Calculations on trigonal Ga2AlAs2Bi [#156] with PET-OMAD-S (machine-learned potential) yield a lowest zone-center optical phonon frequency (negative if imaginary) of 24.30 1/cm.

Calculations on orthorhombic NbCoNi [#63] with GGA-PBEsol yield a lowest zone-center optical phonon frequency (negative if imaginary) of 121.2 1/cm.

With MACE-MPA-0 (machine-learned potential), we obtain for K2NbRuO6 [Fm-3m] a lowest zone-center optical phonon frequency (negative if imaginary) of 151.6 1/cm.

With GGA-PBEsol, we obtain for monoclinic Sr2WTiO6 [#12] a lowest zone-center optical phonon frequency (negative if imaginary) of 22.75 1/cm.

Calculations on monoclinic NiTlS [#12] with GGA-PBEsol yield a lowest zone-center optical phonon frequency (negative if imaginary) of 44.68 1/cm.

With MACE-MPA-0 (machine-learned potential), we obtain for orthorhombic Cu3InS6 [#65] (remark: doubtful: it relaxed to a cell whose proportions differ from the given one's by over 8%) a lowest zone-center optical phonon frequency (negative if imaginary) of 34.28 1/cm.

With PET-OMat-S (machine-learned potential), we obtain for tetragonal MnPdN2 [#122] a lowest zone-center optical phonon frequency (negative if imaginary) of 44.44 1/cm.

Calculations on SrAgAl [P-62m] with PET-MAD-S 1.6 (machine-learned potential) yield a lowest zone-center optical phonon frequency (negative if imaginary) of 51.22 1/cm.